DFT results

Within HSE, Ti2Se (P63/mmc) is found to have an electronic density of states near the Fermi level (within about 0.2 eV) of 0.431 states/eV per atom.